Simulation summary

La2Pt2In (P4/mbm); r²SCAN-L; mean density of states in a window of roughly ±0.4 eV centred on E<sub>F</sub>: 0.643 states/eV per atom
tetragonal CaNiN (calcium nickel nitride) (P4<sub>2</sub>/mmc); LDA; mean density of states in a window of roughly ±0.4 eV centred on E<sub>F</sub>: 0.482 states/eV per atom
orthorhombic YZrZn (Cmcm), neutral V<sub>Zn</sub>, supercell of 36 atoms; SOGGA; mean density of states in a window of roughly ±0.4 eV centred on E<sub>F</sub>: 0.920 states/eV per atom
hexagonal SrHgSn(11-20) (P6<sub>3</sub>mc), 4.9 Å slab; r²SCAN; ionization potential (IP): 3.35 eV
rhombohedral MgPb<sub>3</sub>SnS<sub>5</sub>(11-20) (R3m), 6.1 Å slab; SCAN; calculated lowest direct bandgap: 0.851 eV
DyTi2InGa3 (Fmm2); PET-OMat-S (machine-learned potential); S-wave velocity of the polycrystalline material: 2.546 km/s; θ<sub>D</sub> from the mean sound velocity: 316.7 K
monoclinic K<sub>2</sub>YScTe<sub>4</sub> (P2/m), P<sub>Te</sub> (next to 3 K, 1 Sc and 2 Y), 1 of 16 replaced; HSE06 (remark: doubtful: it includes the strain energy of another functional's geometry); substitution energy: 2.12 eV
hexagonal Nb<sub>2</sub>RhAl<sub>3</sub> (P6<sub>3</sub>/mmc), neutral V<sub>Rh</sub>, 36-atom simulation cell, with respect to the elemental phases; r²SCAN-L (remark: doubtful: it includes the strain energy of another functional's geometry); defect formation energy: 2.96 eV
orthorhombic Nb<sub>2</sub>C (niobium subcarbide) (Pbcn), Mo<sub>Nb</sub>, 1 of 16 replaced; r²SCAN; mean density of states in a window of roughly ±0.4 eV centred on E<sub>F</sub>: 0.425 states/eV per atom
monoclinic Hf<sub>3</sub>Ta<sub>4</sub>NbC<sub>8</sub> (P2/m); r²SCAN+SOC; mean density of states in a window of roughly ±0.4 eV centred on E<sub>F</sub>: 0.264 states/eV per atom
tetragonal YScInAl (P4mm), neutral V<sub>Sc</sub>, supercell of 32 atoms; HSE03; mean density of states in a window of roughly ±0.4 eV centred on E<sub>F</sub>: 0.492 states/eV per atom
hexagonal Zr<sub>6</sub>FeGaSn (P-6); r²SCAN; heat of formation: -0.37 eV per atom